{"compound": "net reaction IrH(PF3)4 + 1/4 CH3CH2OH → Ir + 4 PF3 + 1/2 CH4 + 1/4 H2O (solid Ir, all other species gaseous)", "method": "CCSD(T) with measured sublimation enthalpies", "ΔHr at 298 K [eV]": 2.17}
{"compound": "bare Si(100), with buckled dimers (p(2×2))", "system": "N atom (bonded to 2 C and Si, and to Si of the surface; one of 2 alike) of intact adsorbed SiH(NMe2)3, coverage 0.85 per nm²", "method": "HSE06 ΔSCF on r2SCAN+rVV10 geometries", "remark": "not checked against measurements; at best metastable, as a reacted form is lower", "chemical shift ΔEb of the N 1s core level relative to N with 2 C and one Si as bonded neighbours in an isolated HSi(NMe2)3 molecule [eV]": 2.20}